formula; space group; case; method; remark; result
cubic ordered Sn0.75Si0.25C; P-43m; under biaxial strain of +1.5% in the (001) plane, other dimensions fixed; PBE; -; "ΔE vs. the undeformed cell 6.420 meV atom⁻¹; average in-plane normal stress (+ tensile, − compressive) 4.652 GPa"
tetragonal ordered Ni3Ge0.5Si0.5; P4/mmm; under biaxial strain of -3% in the (001) plane, other dimensions fixed; PBE; -; "ΔE vs. the undeformed cell 31.97 meV atom⁻¹; average in-plane normal stress (+ tensile, − compressive) -16.10 GPa"
trigonal Al2GaSb3; P3m1; under biaxial strain of +2.4% in the (10-10) plane, other dimensions fixed; PBE+SOC; -; "ΔE vs. the undeformed cell 11.57 meV atom⁻¹; average in-plane normal stress (+ tensile, − compressive) 2.405 GPa"
trigonal Sn2Si6C7Ge; P3m1; under biaxial strain of +0.8% in the (0001) plane; PBE; doubtful; ΔE vs. the undeformed cell 1.756 meV atom⁻¹
GaSe; -; 2D sheet, +1.6% in-plane biaxial strain; PBE; -; "ΔE vs. the undeformed cell 4.260 meV atom⁻¹; average in-plane stress (tensile positive) 1.300 N/m"
2H-GaS; -; -0.75% [1-100] uniaxial strain; PBE+D3(BJ); -; "ΔE vs. the undeformed cell 0.462 meV atom⁻¹; uniaxial stress (tension positive) -0.782 GPa"
hexagonal ordered InGa0.5Al0.5O3; P-6m2; under biaxial strain of +2.4% in the (0001) plane; MACE-MPA-0 (machine-learned potential); -; "ΔE vs. the undeformed cell 11.25 meV atom⁻¹; average in-plane normal stress (+ tensile, − compressive) 6.189 GPa"
CaFCl; P63/mmc; +2% biaxial strain in the (11-20) plane, other dimensions held; PBE; -; "ΔE vs. the undeformed cell 4.474 meV atom⁻¹; average in-plane normal stress (+ tensile, − compressive) 1.807 GPa"
hexagonal ordered Ge0.75Si0.25; P63mc; under biaxial strain of -2.4% in the (0001) plane; GFN1-xTB (tight binding); -; "ΔE vs. the undeformed cell 13.85 meV atom⁻¹; average in-plane normal stress (+ tensile, − compressive) -4.051 GPa"
monoclinic Cu2AgNi; P21/m; under biaxial strain of -3% in the (010) plane; PBEsol; -; "ΔE vs. the undeformed cell 17.24 meV atom⁻¹; average in-plane normal stress (+ tensile, − compressive) -7.347 GPa"
Sn5Si7; P3m1; +1.6% biaxial strain in the (10-10) plane, other dimensions held; GFN1-xTB (tight binding); -; "ΔE vs. the undeformed cell 5.603 meV atom⁻¹; average in-plane normal stress (+ tensile, − compressive) 2.042 GPa"
Al8BC5; R-3m; +1.6% uniaxial strain along [0001], other dimensions held; PET-OMat-S (machine-learned potential); -; "ΔE vs. the undeformed cell 3.005 meV atom⁻¹; uniaxial stress (tension positive) 4.964 GPa"
hexagonal Co3Ge2; P-6m2; -0.75% [0001] uniaxial strain; CHGNet 0.3.0 (machine-learned potential); -; "ΔE vs. the undeformed cell 0.439 meV atom⁻¹; uniaxial stress (tension positive) -1.565 GPa"
trigonal GaIn4ScN6; P3m1; under biaxial strain of +1.5% in the (0001) plane; LDA; -; "ΔE vs. the undeformed cell 4.741 meV atom⁻¹; average in-plane normal stress (+ tensile, − compressive) 3.641 GPa"
trigonal GeBi2Sb2Te7; P-3m1; -1.5% [11-20] uniaxial strain; LDA; -; "ΔE vs. the undeformed cell 1.364 meV atom⁻¹; uniaxial stress (tension positive) -0.958 GPa"
wurtzite GaAs; P63mc; -2.4% uniaxial strain along [1-100]; r2SCAN; -; "ΔE vs. the undeformed cell 5.211 meV atom⁻¹; uniaxial stress (tension positive) -3.021 GPa"
In3GaTe4; I422; +3% biaxial strain in the (110) plane; PBEsol; -; "ΔE vs. the undeformed cell 9.670 meV atom⁻¹; average in-plane normal stress (+ tensile, − compressive) 1.644 GPa"
tetrataenite (FeNi); -; under biaxial strain of -0.75% in the (001) plane; EAM (force field); -; "ΔE vs. the undeformed cell 0.507 meV atom⁻¹; average in-plane normal stress (+ tensile, − compressive) -0.985 GPa"
rhombohedral ordered In1.5Ga0.5O3; R3; under biaxial strain of +1.2% in the (0001) plane; PET-OMAD-S (machine-learned potential); -; "ΔE vs. the undeformed cell 3.616 meV atom⁻¹; average in-plane normal stress (+ tensile, − compressive) 3.995 GPa"
rhombohedral ordered Ge0.9Si0.1; R3m; +0.75% shear deformation between [1-100] and [0001]; GFN1-xTB (tight binding); -; "ΔE vs. the undeformed cell 0.130 meV atom⁻¹; τ 0.231 GPa"
orthorhombic Li4C2PN3; Amm2; +2.4% [001] uniaxial strain; PBEsol; -; "ΔE vs. the undeformed cell 1.320 meV atom⁻¹; uniaxial stress (tension positive) 1.316 GPa"
β-cristobalite SiO2; Fd-3m; +3.6% [001] uniaxial strain; non-SCC DFTB (tight binding); -; "ΔE vs. the undeformed cell 5.834 meV atom⁻¹; uniaxial stress (tension positive) 3.350 GPa"
monoclinic Co4ZrCaSi4; C2/m; -2.25% [010] uniaxial strain; PBEsol; -; "ΔE vs. the undeformed cell 4.687 meV atom⁻¹; uniaxial stress (tension positive) -4.562 GPa"
ordered SnS1.5Se0.5; -; 2D sheet, uniaxial Δa/a0 = +6%, with a the shortest lattice vector; PBEsol; -; "ΔE vs. the undeformed cell 24.64 meV atom⁻¹; σ2D (uniaxial, tensile positive) 3.146 N/m"
CoNi3Al4; P4/mmm; -1.5% biaxial strain in the (001) plane; PET-OMat-S (machine-learned potential); -; "ΔE vs. the undeformed cell 2.202 meV atom⁻¹; average in-plane normal stress (+ tensile, − compressive) -1.876 GPa"
trigonal ordered Si0.5Sn0.5; P3m1; under biaxial strain of +2% in the (11-20) plane, other dimensions fixed; GFN1-xTB (tight binding); -; "ΔE vs. the undeformed cell 8.203 meV atom⁻¹; average in-plane normal stress (+ tensile, − compressive) 2.383 GPa"
Ga4SnO8; C2/m; +4.5% biaxial strain in the (100) plane, other dimensions held; MACE-MPA-0 (machine-learned potential); -; "ΔE vs. the undeformed cell 52.41 meV atom⁻¹; average in-plane normal stress (+ tensile, − compressive) 14.09 GPa"
monoclinic CrCoSi2; P21; +2.25% shear deformation between [001] and [010]; MACE-MPA-0 (machine-learned potential); -; "ΔE vs. the undeformed cell 1.883 meV atom⁻¹; τ 2.314 GPa"
zinc-blende AlP; F-43m; +0.75% shear deformation between [110] and [001]; PBE0; doubtful: it includes the strain energy of another functional's geometry; ΔE vs. the undeformed cell 0.248 meV atom⁻¹
tetragonal ordered Zn0.5Cd0.5Te; P-4m2; under biaxial strain of +1.2% in the (001) plane; LDA; -; "ΔE vs. the undeformed cell 1.325 meV atom⁻¹; average in-plane normal stress (+ tensile, − compressive) 0.645 GPa"
AlTa3C2 MAX phase; -; under biaxial strain of +1.5% in the (10-10) plane; SevenNet-0 (machine-learned potential); -; "ΔE vs. the undeformed cell 5.392 meV atom⁻¹; average in-plane normal stress (+ tensile, − compressive) 4.279 GPa"
3R-MoS2; R3m; under biaxial strain of +1.5% in the (0001) plane; r2SCAN+rVV10; -; "ΔE vs. the undeformed cell 6.731 meV atom⁻¹; average in-plane normal stress (+ tensile, − compressive) 4.096 GPa"